DFT results

r2SCAN gives the Li2HgSnSe4(1 0 3) surface in I-42m an E_surf of 0.4 J m-2.
r2SCAN gives the D022 TaPd3(1 1 1) surface an E_surf of 2.2 J m-2.
r2SCAN gives the Sc2Pt(2 1 0) surface in Pnma an E_surf of 1.5 J m-2.
r2SCAN gives the dolomite-type MgSn(BO3)2(2-1-16) surface an E_surf of 1.3 J m-2.
r²SCAN+rVV10 predicts that the Cd5Te4Se(10-11) surface in P3m1 (remark: perhaps lowered by a distortion) has an E_surf of 0.4 J m-2.
r²SCAN+rVV10 predicts that the cobalt arsenide(10-10) surface in P63/mmc has an E_surf of 1.5 J m-2.
r2SCAN gives the CdZn3S4(1 1 0) surface in P-43m an E_surf of 0.5 J m-2.
r²SCAN+rVV10 gives the Rb2In2As2O(11-20) surface in P63/mmc an E_surf of 0.6 J m-2.
r2SCAN predicts that the Ca2BiMnO6(2 2 1) surface in Cmc21 (remark: may be polar) has an E_surf of 0.7 J m-2.
r2SCAN predicts that the (110) surface of Fe5Si2B in I4/mcm has an E_surf of 2.2 J m-2.
r2SCAN gives the (100) surface of LiSbS in P4/nmm an E_surf of 0.3 J m-2.
r2SCAN predicts that the (0001) surface of Zr5Ga2C3 in R-3m has an E_surf of 2.0 J m-2.
r2SCAN predicts that the SrIr2GaSi(1 0 2) surface in P4/nmm has an E_surf of 1.4 J m-2.
r2SCAN predicts that the Mn5Co6Al(1 0 0) surface in Cmmm has an E_surf of 2.4 J m-2.
r2SCAN gives the Ta2MnFe3(10-11) surface in P63/mmc an E_surf of 2.9 J m-2.
r2SCAN predicts that the (210) surface of Fe5Al3B2 in P4/mbm has an E_surf of 2.0 J m-2.